formula & symmetry & system & functional & result & experiment \\
\hline
barium nickelate & #186 & As-on-Ni substitution, 1 out of 6 & DFT-PBEsol & unit-cell edge length a 5.605 Å; c 4.837 Å; average of the 6 shortest interatomic distances from the doping site 1.850 Å; change in average atomic volume 1.575 % & - \\
Rh7Pt5 & #12 & Au-on-Pt substitution (next to 3 Pt and 9 Rh), 6.67% Au doping & DFT-r2SCAN & unit-cell edge length a 11.61 Å; lattice parameter b 3.851 Å; c 8.665 Å; average of the 12 shortest interatomic distances from the doping site 2.757 Å; change in average atomic volume 0.412 % & - \\
Cs3FeBr5 & #140 & - & DFT-r2SCAN & unit-cell edge length a 9.711 Å; c 15.14 Å & a = 9.6, c = 15.35 Å (Cs3CoCl5 type, powder, X-ray diffraction) \\
La2Y3LuO9 & P3m1 & - & DFT-r2SCAN & unit-cell edge length a 3.739 Å; c 17.79 Å & - \\